{"formula": "α-aluminum oxide", "case": "Cr atom occupying an Al lattice site (Cr_Al), charge +2, spin 1/2, about C1 symmetry, nucleus: O with 1 Cr at 1.82 Å and 3 Al at 1.92 to 2.07 Å, 1.82 Å from the atom with the most spin", "xc": "DD-PBE0 on HSE06 geometries", "isotropic ¹⁷O HFCC [MHz]": -0.63, "anisotropic part b of the ¹⁷O hyperfine interaction (A∥ = a_iso + 2b) [MHz]": -11.2, "integrated spin magnetization in the atom's Voronoi volume [electrons]": 0.023}
{"formula": "monoclinic HfO2", "sg": "P21/c", "case": "Sn on Hf's site next to Ti on Hf's site, charge -1, spin 1/2, about C1 symmetry, nucleus: O with 3 Hf at 2.11 to 2.22 Å and 1 Ti at 2.19 Å, 2.19 Å from the atom with the most spin", "xc": "PBEsol on HSE06 geometries", "isotropic ¹⁷O HFCC [MHz]": 0.79, "anisotropic part b of the ¹⁷O hyperfine interaction (A∥ = a_iso + 2b) [MHz]": -2.01, "integrated spin magnetization in the atom's Voronoi volume [electrons]": 0.015}
{"formula": "monoclinic ZrO2", "sg": "P21/c", "case": "Y on Zr's site next to a vacancy of O, charge 0, spin 1/2, on the O site with 3 Zr at a mean 2.09 Å, about C1 symmetry, nucleus: O with 3 Zr at 2.11 to 2.30 Å and 1 Y at 2.29 Å, 4.52 Å from the atom with the most spin", "xc": "DD-PBE0 on HSE06 geometries", "isotropic ¹⁷O HFCC [MHz]": -5.05, "anisotropic part b of the ¹⁷O hyperfine interaction (A∥ = a_iso + 2b) [MHz]": -3.18, "oxygen-17 quadrupole coupling constant (QCC) [MHz]": 1.50, "integrated spin magnetization in the atom's Voronoi volume [electrons]": 0.045}
{"formula": "HfZrO4", "sg": "Pc", "case": "Ga on Hf's site next to Ga on Hf's site, polar orthorhombic phase, Hf and Zr in alternate (001) planes, charge -1, spin 1/2, about C1 symmetry, nucleus: O with 1 Hf at 2.04 Å, 1 Ga at 2.16 Å, 1 Zr at 2.16 Å and 1 O at 2.27 Å, 2.27 Å from the atom with the most spin", "xc": "HSE06", "remark": "this charge is never the stable one", "isotropic ¹⁷O HFCC [MHz]": -65.7, "anisotropic part b of the ¹⁷O hyperfine interaction (A∥ = a_iso + 2b) [MHz]": -42.8, "oxygen-17 quadrupole coupling constant (QCC) [MHz]": -3.38, "η": 0.34, "integrated spin magnetization in the atom's Voronoi volume [electrons]": 0.257, "s-orbital spin population in the atom's PAW sphere [electrons]": 0.010}